DFT results

r²SCAN gives Gd₃Ge₃Ru₂ (Cmcm) a ΔEf of -0.78 eV/atom.

r²SCAN predicts that ordered NiGa₀.₇₅Al₀.₂₅ (P4/mmm) has a bulk modulus K of 178 GPa.

r2SCAN+rVV10 predicts that K₂Pa₂Se₅ (Cmce) has an average QTAIM charge of K of 0.80 e, an average QTAIM charge of Pa of 2.02 e and an average QTAIM charge of Se of -1.13 e.

r2SCAN + SOC gives OSSrZn (Pbca) a valence-band spin splitting Δv of 0.00 meV, a spin-splitting coefficient αVB of 0.00 eV Å, a spin splitting of the conduction band of 0.00 meV and a spin-splitting coefficient α for conduction electrons of 0.00 eV Å.

HSE06 gives K₃Pu₃Se₈Sn (R3̄m) a theoretical minimum vertical gap between the valence and conduction bands of 0.10 eV.

r2SCAN+U predicts that BaFe₄O₇Tm (P2₁) has a bulk modulus K of 121 GPa.

r2SCAN+rVV10 predicts that high-temperature GeS₂ has a hole DOS mass mdh of 5.3 m0, an effective DOS Nv (T = 300 K) of 3e+20 cm^-3 and an energy offset between the first and second valence bands of 0.00 eV.

r²SCAN gives O₃PbTi (P2₁/m) an energy offset between the first and second valence bands of 0.67 eV.

r²SCAN predicts that GaIn₂Ir₂NiTi₃ (Amm2) (remark: metallic, and in good metals electrons carry most of the heat) has a bulk modulus divided by modulus of rigidity of 2.08, a P-wave velocity VP of 5.18 km/s, a transverse acoustic velocity of 2.80 km/s, an average acoustic velocity of 3.13 km/s, a ΘD of 371 K and a glass limit of κ_lat of 0.95 W m⁻¹ K⁻¹.

r²SCAN predicts that AcGaF6 (R-3m) has a conduction-band effective mass of 0.49 m0.

r²SCAN predicts that Ga₆MgNi (R3̄m) has an orbital-resolved DOS at EF for Ni 3d (eV⁻¹ per Ni atom) of 0.28, an orbital-resolved DOS at EF for Ga 4s (eV⁻¹ per Ga atom) of 0.092 and an orbital-resolved DOS at EF for Ga 4p (eV⁻¹ per Ga atom) of 0.24.

r²SCAN gives CeO₆SnSr₂ (P2₁/c) a nearest-neighbour Sn–O distance of 2.08 angstrom, a nearest-neighbour Ce–O distance of 2.23 angstrom and a nearest-neighbour Sr–O distance of 2.53 angstrom.